DFT results

cubic CaYCu4 [F-43m, No. 216] | PBEsol | softest optical mode frequency at q = 0 (negative if unstable) 100.9 cm⁻¹